clean Ru(0001), reaction HfCl4 → HfCl3* + Cl* at a full inhibitor layer of butylsilane (bound by SiH3(nBu) → SiC4H10* + H2; 6.3 per nm²), less one molecule per cell,, 1.57 nm² cell; r2SCAN+rVV10 (remark: not checked against measurements; the inhibitors move aside, over an unknown barrier; the reference layer relaxed to a lower form; the top may be a constrained point on the way into the layer); E_TS relative to the separated reactants 1.89 eV; shift of the transition-state energy by the inhibitor, inhibited less uninhibited surface, each at its best site 4.71 eV
amorphous HfO2 film surface with an areal OH density of 6.7/nm², reaction Hf(NMe2)4 → HfC8H24N4(H)* (in which the surface's O-H bond parts, with what it took from the surface in brackets; Hf(NMe2)4 = tetrakis(dimethylamido)hafnium) at a full inhibitor layer of (dimethylamino)dimethyl(3,3,3-trifluoropropyl)silane (bound by SiMe2(C2H4CF3)(NMe2) + H* → SiC5H10F3* + C2H7N; 1.7 per nm²), 1.19 nm² cell; optB88-vdW//r2SCAN+rVV10 (remark: not checked against measurements; one patch of a glass that a learned potential made); E_TS relative to the separated reactants -0.36 eV; activation energy from the adsorbed state 0.68 eV
clean W(110), reaction Hf(NEtMe)4 → Hf(NEtMe)3* + NEtMe* (Hf(NEtMe)4 = tetrakis(ethylmethylamido)hafnium) at a full inhibitor layer of aniline (bound by aniline → C6H6N* + ½ H2; 2.7 per nm²), 1.48 nm² cell; rev-vdW-DF2//r2SCAN+rVV10 (remark: not checked against measurements; from a constrained structure, not a true saddle; the inhibitors move aside, over an unknown barrier); E_TS relative to the separated reactants 2.67 eV; activation energy from the adsorbed state 3.55 eV; shift of the transition-state energy by the inhibitor, inhibited less uninhibited surface, each at its best site 5.37 eV
bare Cu(111), reaction Ru(PhEt)(Et-chd) → Ru(PhEt)* + Et-chd* (Ru(PhEt)(Et-chd) = (1-ethyl-1,4-cyclohexadiene)(ethylbenzene)ruthenium) at a full inhibitor layer of acetic acid (bound by AcOH → C2H3O2* + ½ H2; 6.7 per nm²), less one molecule per cell,, 1.48 nm² cell; optB88-vdW//r2SCAN+rVV10 (remark: not checked against measurements; a surface atom is drawn up, over an unknown barrier; from a constrained structure, not a true saddle; the inhibitors move aside, over an unknown barrier); E_TS relative to the separated reactants 1.98 eV; activation energy from the adsorbed state 2.85 eV; shift of the transition-state energy by the inhibitor, inhibited less uninhibited surface, each at its best site 2.16 eV
clean TiN(100), reaction [C2H5S]* + Ru(EtCp)2 → EtCp* + [C2H5S]Ru(EtCp) (Ru(EtCp)2 = bis(ethylcyclopentadienyl)ruthenium) at a full inhibitor layer of diethyl sulfide (bound by Et2S → C2H5S* + C2H5*; 2.2 per nm²), 1.78 nm² cell; optB88-vdW//r2SCAN+rVV10 (remark: not checked against measurements; an unconfirmed saddle); E_TS relative to the separated reactants 0.51 eV; activation energy from the adsorbed state 1.58 eV